DFT results

Compound  Symmetry  Theory  Result
monoclinic Bi₂NiTiO₆  P2₁/c  r2SCAN+U  elastic constant (C11) 266 GPa; elastic constant (C12) 135 GPa; elastic constant (C13) 130 GPa; elastic constant (C22) 239 GPa; elastic constant (C23) 128 GPa; elastic constant (C33) 268 GPa
Ba2Ag3Zn4In  P-4m2  r2SCAN  elastic constant (C11) 73.2 GPa; elastic constant (C12) 25.3 GPa; elastic constant (C13) 46.6 GPa; elastic constant (C33) 60.6 GPa; elastic constant (C44) 14.5 GPa; elastic constant (C66) 4.3 GPa
monoclinic IrV₃O₉  C2/c  r2SCAN+U  elastic constant (C46) 3.9 GPa
LaCo2Ge2  I4/mmm  r2SCAN  elastic constant (C11) 201 GPa; elastic constant (C12) 49.5 GPa; elastic constant (C13) 75.0 GPa; elastic constant (C33) 146 GPa; elastic constant (C44) 74.9 GPa; elastic constant (C66) 66.7 GPa
triclinic C₁₀H₇Br₂NO₂  P1̄  r2SCAN+rVV10  elastic constant (C44) 3.6 GPa; elastic constant (C55) 10.7 GPa; elastic constant (C66) 2.6 GPa; elastic constant (C14) 1.8 GPa; elastic constant (C15) 9.6 GPa; elastic constant (C16) 1.5 GPa
orthorhombic Rb₅OIBr₂  Immm  r2SCAN+rVV10  elastic constant (C44) 10.6 GPa; elastic constant (C55) 4.0 GPa; elastic constant (C66) 5.0 GPa
monoclinic Ba₇B₄S₁₃  C2/c  r2SCAN+rVV10  elastic constant (C11) 71.3 GPa; elastic constant (C12) 22.0 GPa; elastic constant (C13) 21.7 GPa; elastic constant (C22) 64.2 GPa; elastic constant (C23) 22.4 GPa; elastic constant (C33) 75.6 GPa
ZnGa2Te2S2  P1  r2SCAN+rVV10  elastic constant (C24) -12.5 GPa; elastic constant (C25) 1.3 GPa; elastic constant (C26) 0.7 GPa; elastic constant (C34) -11.7 GPa; elastic constant (C35) -1.2 GPa; elastic constant (C36) -0.3 GPa
AgFeV2O7  P-1  r2SCAN+U  elastic constant (C11) 164 GPa; elastic constant (C12) 54.7 GPa; elastic constant (C13) 76.8 GPa; elastic constant (C22) 117 GPa; elastic constant (C23) 65.8 GPa; elastic constant (C33) 156 GPa
monoclinic ZrMn₅Al₇  Cm  r2SCAN  elastic constant (C46) -4.7 GPa
monoclinic C₄H₁₄N₂O₁₁S₂U  C2/c  r2SCAN+rVV10  elastic constant (C11) 49.0 GPa; elastic constant (C12) 35.0 GPa; elastic constant (C13) 25.6 GPa; elastic constant (C22) 56.0 GPa; elastic constant (C23) 24.0 GPa; elastic constant (C33) 90.7 GPa
monoclinic Ca₃Ga₄Al₇  C2/m  r2SCAN  elastic constant (C44) 50.7 GPa; elastic constant (C55) 41.9 GPa; elastic constant (C66) 42.3 GPa; elastic constant (C15) 2.3 GPa; elastic constant (C25) 5.2 GPa; elastic constant (C35) -6.6 GPa
tetragonal CaPd₉In₂  P4/mmm  r2SCAN  elastic constant (C11) 161 GPa; elastic constant (C12) 124 GPa; elastic constant (C13) 128 GPa; elastic constant (C33) 162 GPa; elastic constant (C44) 64.1 GPa; elastic constant (C66) 60.7 GPa
tetragonal ZrPdGa₅  P4/mmm  r2SCAN  elastic constant (C11) 165 GPa; elastic constant (C12) 57.5 GPa; elastic constant (C13) 84.0 GPa; elastic constant (C33) 176 GPa; elastic constant (C44) 34.0 GPa; elastic constant (C66) 27.9 GPa
triclinic NaTbSi₂O₆  P1̄  r2SCAN  elastic constant (C45) 13.4 GPa; elastic constant (C46) -7.6 GPa; elastic constant (C56) -7.7 GPa
monoclinic SrCa₂Si₆  C2/m  r2SCAN  elastic constant (C44) 66.0 GPa; elastic constant (C55) 47.4 GPa; elastic constant (C66) 25.9 GPa; elastic constant (C15) 28.5 GPa; elastic constant (C25) 2.1 GPa; elastic constant (C35) 9.7 GPa
monoclinic C₃H₃O₃N₂Br  P2₁/m  r2SCAN+rVV10  elastic constant (C46) -0.2 GPa
monoclinic HgBeTe₂  Cm  r2SCAN+rVV10  elastic constant (C44) 28.6 GPa; elastic constant (C55) 24.4 GPa; elastic constant (C66) 17.8 GPa; elastic constant (C15) 1.4 GPa; elastic constant (C25) 4.9 GPa; elastic constant (C35) -8.4 GPa
hexagonal LaPt₃Al₂  P6/mmm  r2SCAN  elastic constant (C11) 264 GPa; elastic constant (C12) 89.5 GPa; elastic constant (C13) 106 GPa; elastic constant (C33) 306 GPa; elastic constant (C44) 72.1 GPa
monoclinic Na₂GeS₃  P2₁/c  r2SCAN  elastic constant (C44) 14.1 GPa; elastic constant (C55) 13.1 GPa; elastic constant (C66) 9.5 GPa; elastic constant (C15) 2.0 GPa; elastic constant (C25) -2.4 GPa; elastic constant (C35) -5.9 GPa
rhombohedral HgIn₄P₄S  R3m  r2SCAN+rVV10  elastic constant (C11) 114 GPa; elastic constant (C12) 46.9 GPa; elastic constant (C13) 42.1 GPa; elastic constant (C33) 127 GPa; elastic constant (C44) 25.7 GPa; elastic constant (C14) -10.6 GPa
AgSbSO2F6  P21/c  r2SCAN  elastic constant (C11) 38.4 GPa; elastic constant (C12) 6.7 GPa; elastic constant (C13) 9.7 GPa; elastic constant (C22) 32.4 GPa; elastic constant (C23) 15.7 GPa; elastic constant (C33) 41.5 GPa
GdFe6Sn6  Cmcm  r2SCAN  elastic constant (C44) 62.8 GPa; elastic constant (C55) 52.3 GPa; elastic constant (C66) 51.9 GPa
monoclinic SrV₄O₈  C2/m  r2SCAN+U  elastic constant (C11) 211 GPa; elastic constant (C12) 72.7 GPa; elastic constant (C13) 32.2 GPa; elastic constant (C22) 184 GPa; elastic constant (C23) 31.1 GPa; elastic constant (C33) 119 GPa
Ba6Pt2Cu  C2/m  r2SCAN+rVV10  elastic constant (C11) 17.8 GPa; elastic constant (C12) 10.8 GPa; elastic constant (C13) 10.7 GPa; elastic constant (C22) 30.0 GPa; elastic constant (C23) 7.7 GPa; elastic constant (C33) 20.7 GPa
monoclinic CBTS  C2  r2SCAN  elastic constant (C46) -4.8 GPa
Sc3PdGa5  P-62m  r2SCAN  elastic constant (C11) 187 GPa; elastic constant (C12) 56.8 GPa; elastic constant (C13) 71.0 GPa; elastic constant (C33) 184 GPa; elastic constant (C44) 87.1 GPa
α-magnesium pyrophosphate  -  r2SCAN  elastic constant (C44) 66.6 GPa; elastic constant (C55) 67.5 GPa; elastic constant (C66) 79.1 GPa; elastic constant (C15) -19.6 GPa; elastic constant (C25) -22.7 GPa; elastic constant (C35) 0.3 GPa
rhombohedral Rb₂Nb₆VCl₁₈  R3̄  r2SCAN+U  elastic constant (C15) -2.8 GPa
monoclinic BaAgAuGeSe₄  C2  r2SCAN+rVV10  elastic constant (C46) -4.0 GPa
monoclinic C₇H₁₀F₆O₃  P2₁  r2SCAN+rVV10  elastic constant (C44) 4.9 GPa; elastic constant (C55) 4.4 GPa; elastic constant (C66) 6.7 GPa; elastic constant (C15) 0.6 GPa; elastic constant (C25) 2.4 GPa; elastic constant (C35) 0.6 GPa
rhombohedral Mg₂Cu₃Zn  R3̄m  r2SCAN  elastic constant (C11) 161 GPa; elastic constant (C12) 65.8 GPa; elastic constant (C13) 64.3 GPa; elastic constant (C33) 171 GPa; elastic constant (C44) 40.0 GPa; elastic constant (C14) 9.7 GPa